When the SiHOH* fragmentation step giving OH* + SiH* on an Mo(110) slab is calculated with RPBE//rev-vdW-DF2, the activation barrier from the adsorbed reactant is 0.89 eV.

We ran DD-PBE0 on HSE06 geometries on interstitial N in β-Si3N4 [P63/m] (charge -2, spin 1/2, about C1 symmetry, nucleus: Si with 5 N at 1.77 to 1.86 Å, 1.79 Å from the atom with the most spin) (remark: this charge is never the stable one) and found that its net spin on the atom (in its Voronoi cell) is -0.003 electrons.

When SiHMe3 adsorbed on bare Si0.5Ge0.5(100), with buckled dimers (p(2×2)) (coverage 0.82 per nm², intact) is calculated with r2SCAN+rVV10 (remark: this method missed its lab check; one random arrangement of the alloy), the adsorption energy (negative if bound) is -0.88 eV.

When ligand exchange between [MoO$_{2}$(HPO$_{4}$)(OH)(H$_{2}$O)$_{2}$]⁻ and H$_{3}$PO$_{4}$ yielding [MoO$_{2}$(H$_{2}$PO$_{4}$)$_{2}$(OH)(H$_{2}$O)]⁻ and H$_{2}$O in aqueous solution (ligand, in any protonation state: phosphate) is calculated with ωB97M-V/SMD//B3LYP-D4 with no outer waters (remark: not checked against measurements, and ωB97M-V/SMD's mean absolute error on binding constants is 8.1 log units), the log10 of the equilibrium constant at 25 °C is 5.7 and the standard Gibbs energy of reaction at 25 °C is -32.4 kJ/mol.

We ran LAK on r2SCAN geometries on a Ga atom (bonded to 5 O; 3.43 Å from the defect) at an O vacancy (charge 0; the missing O was bonded to 3 In and 1 Zn; nearest metals In at 1.9 Å, In at 2.2 Å, Zn at 2.3 Å, In at 2.3 Å and Zn at 3.2 Å) in a-InGaZnO (In:Ga:Zn = 4:2:3) (remark: such values missed their lab check; a learned potential made the glass; it may ionize in a larger cell) and found that its quadrupole coupling C_Q of ⁷¹Ga is 11.8 MHz.

We ran PBEsol on hexagonal Hg$_{3}$La [P6$_{3}$/mmc] (structure optimized with r2SCAN) and found that its mean Fermi velocity is 5.10 ×10⁵ m/s.

When Ir(cyclo[CCHCHCHCH])(C$_{2}$H$_{4}$)$_{2}$* → Ir(C$_{2}$H$_{4}$)$_{2}$* + cyclo[CCHCHCHCH]* on the Al/Ir-terminated IrAl(110) surface is calculated with r2SCAN+rVV10//rev-vdW-DF2 (remark: the same calculation in rev-vdW-DF2 missed its lab check), the activation barrier from the adsorbed reactant is 1.03 eV.

We ran LC-ωPBE-D3(BJ)/SMD//B3LYP-D4 on the aqueous cleavage of the Si-N bond of Si(OH)3-NHSiH3 (a cluster model of silicon nitride) by water (helped by H2SO4) (3 further explicit waters, etchant at 1 mol/L, its parts already together, an alternative to the lowest path found, associative path) (remark: this method missed its lab check; ωB97M-V's Si-N barriers are far below those from measured etch rates) and found that its Gibbs energy barrier at 25 °C (largest rise from the reactants or any minimum reached first) is 33.0 kJ/mol.